Computed values

We ran DFT-PBEsol on the (010) surface of PuNiC2 (Amm2) (9.0 Å film) and found that its mean distance to the closest neighbouring atom is 1.795 angstrom, its slab thickness between the outermost nuclei is 7.862 angstrom and its minimum atomic pair distance r_min is 1.358 angstrom.
We ran DFT (r2SCAN) on P substituting for Ge (site 4 of 4) in Sn5Ge7 (P2) (1 in 14) and found that its D(E) averaged from about 0.4 eV below to about 0.4 eV above EF is 0.157 states/eV per atom.